Calculated properties

compound & space group & case & functional & remark & result & expt. \\
\hline
3R-CaGe2 & - & - & rev-vdW-DF2 & - & crystal density 4.30 g cm⁻³; signed distance to the hull of all other phases (positive above) -43 meV/atom; electronic DOS g(E_F) 0.17 per eV per atom & - \\
LaFe2Al8 & Pbam, #55 & - & r2SCAN+DMFT at 600 K with a fixed double counting, paramagnetic, from the conductivity under 0.5 eV & - & DMFT plasma frequency from the optical conductivity below 0.5 eV 3.24 eV & - \\
Hf4N3 & R-3m, #166 & - & PBEsol & - & shear modulus 135 GPa; tensile modulus 340 GPa & - \\
GaAlCl4 & P21/c & - & HSE06 & - & ΔH_f -1.4 eV atom⁻¹ & - \\
LiY6Ni2 & Immm & (100) surface, no spin & PBEsol & - & surface energy per unit area 1.0 J/m2 & - \\
Nd2SiP & Cmcm, #63 & - & r2SCAN+rVV10 & - & shear modulus 51 GPa; tensile modulus 126 GPa & - \\
Cs2TlMoF6 & Fm-3m, #225 & (100) facet & r2SCAN+U & - & surface energy per unit area 0.3 J/m2 & - \\
Ba2MnTe3 & Pnma & - & HSE06 & - & calculated smallest valence-to-conduction band separation at the same k-point 2.09 eV; bandgap calculated with spin–orbit coupling (SOC) 1.96 eV & - \\
AgInTeSe & Cc, #9 & - & Boltzmann equation in r2SCAN+rVV10 & - & ratio of coherence conductivity κ_c to total lattice thermal conductivity κ_L at 300 K (BTE with the r2SCAN functional) 10.80 %; lattice thermal conductivity anisotropy ratio κ_max/κ_min at 300 K (BTE, r2SCAN) 1.17; lattice thermal conductivity along the least conductive direction at 300 K (BTE, r2SCAN) 0.87 W m⁻¹ K⁻¹; mean relative spectral width of the phonon modes at 300 K from Boltzmann transport theory at the r²SCAN level 6.61 %; isotropic average of the lattice thermal conductivity tensor at 300 K (Boltzmann transport, r2SCAN meta-GGA) 0.92 W m⁻¹ K⁻¹ & - \\
PtTl2 & I4/mcm, #140 & - & r2SCAN & - & magnetic moment 0.0 Bohr magnetons per atom & - \\
UTiNb2O10 & Fddd, #70 & - & DD-RSH-CAM with spin-orbit coupling & - & calculated DD-RSH-CAM minimum direct gap minus fundamental gap 0.06 eV & - \\
CaCu2O4 & I41/a, #88 & temperature: 300, mass of: Ca, mass: 112.4 & Boltzmann equation in r2SCAN+U, with Ca's mass set to 112.4 & - & average lattice thermal conductivity at 300 K (BTE, r2SCAN+U) with the atomic mass of one element changed 13.10 W m⁻¹ K⁻¹; lattice thermal conductivity along the most conductive direction at 300 K from the Boltzmann transport equation (r2SCAN+U, atomic mass of one element changed) 14.88 W m⁻¹ K⁻¹; lowest directional κ_L at 300 K (r2SCAN+U, phonon BTE, one element's mass altered) 12.21 W m⁻¹ K⁻¹; ratio of κ_ph in the most conductive direction to that in the least conductive at 300 K with one element assigned a different mass (BTE, r2SCAN with Hubbard U) 1.22; average κ_L without isotope scattering at 300 K (r2SCAN+U BTE, one element's mass changed) 13.34 W m⁻¹ K⁻¹; mean fractional linewidth ⟨Γ/ω⟩ at T = 300 K from the phonon BTE (r2SCAN+U, one element assigned a different mass) 1.13 % & - \\
Cu2ZnSnSe2S2 & Fmm2 & - & r2SCAN & - & crystal density 5.17 g cm⁻³; signed distance to the hull of all other phases (positive above) 21 meV/atom; atomization energy per atom 3.45 eV atom⁻¹ & - \\
La3O3Se & R-3 & - & r2SCAN & - & ΔH_f -3.3 eV atom⁻¹ & - \\
KNaMnO2 & C2/m, #12 & temperature: 300 & Boltzmann equation in r2SCAN+U & without scattering by spins & κ_l,avg at T = 300 K from r²SCAN+U 3.66 W m⁻¹ K⁻¹; minimum over directions of the lattice thermal conductivity κ_l at 300 K from Boltzmann transport using r2SCAN with a Hubbard U correction 2.14 W m⁻¹ K⁻¹; κ_lat anisotropy ratio (max/min) at 300 K from BTE calculations using r2SCAN with a Hubbard U correction 2.53 & - \\
Ti3P & P42/n, #86 & (310) facet & r2SCAN & - & WF 3.4 eV & - \\
YCoO3 & Pnma, #62 & - & r2SCAN+U & - & average volume per atom 10 Å³/atom & - \\
FeSi2 & Cmce, #64 & - & HSE06 & - & calculated smallest valence-to-conduction band separation at the same k-point 1.69 eV & smallest direct gap = 0.87 eV (β, single crystal, 300 K, p-type, from fit to temperature dependence, optical absorption) \\
BaIn2Te4 & Cccm & - & r2SCAN+rVV10 & - & bulk modulus K 24 GPa & - \\
CuGa2AsTe2 & I-4m2, #119 & - & r2SCAN+rVV10 & - & largest principal value of the r2SCAN BTE lattice thermal conductivity tensor at 300 K 16.02 W m⁻¹ K⁻¹ & - \\
K3SbS3 & P213, #198 & - & r2SCAN & - & ΔH_f -1.2 eV atom⁻¹ & - \\
SnP2Se6 & R3 & - & perturbation theory (r2SCAN) & - & ε_∞ (AMSET input) 8.2 & - \\
AlHf4N3 & P63/mmc, #194 & - & linear response in r2SCAN & - & electron-phonon coupling constant λ 0.41 & - \\
YWB4 & Pbam, #55 & - & phonons at Γ and the response to a field (r2SCAN) & - & static dielectric constant ε_s (AMSET input) 35.0; ħω_po 28 meV & - \\